Simulation summary

hybrid DFT (HSE06) gives HfW2O8 in P-31c, no. 163 a calculated band gap of 5.05 eV. r2SCAN+rVV10 predicts that olivine-type Mg2SnSe4 has a net magnetic moment of 0.00 μB per atom. r2SCAN+rVV10 gives CuAsTeSe in Pnma, no. 62 (remark: with spin-orbit coupling) an energy above competing phases of 43 meV/atom. DFT (r2SCAN) predicts that quartz-type AlAsO4 has a density of 3.33 g/cm³, an energy above competing phases of -91 meV/atom and a cohesive energy of 5.15 eV/atom. Measurements on it find a density of 3.32 g/cm³ (alarsite).